Computed values

Within HSE06 ΔSCF on r2SCAN+rVV10 geometries, a surface Hf atom (bonded to H and 6 O; 0.8 Å below the adsorbate-free surface's top heavy atom) beside reacted SiH4 (split into SiH3 (on O) and H (on Hf)) on bare monoclinic HfO2(-111) (coverage 0.76 per nm²) (remark: its lab check passed, but had no case like this; other products may be lower; less sure for a transition metal in a compound) is found to have a core-level Hf 4f7/2 binding-energy shift (relative to the substrate's own line) of -0.49 eV.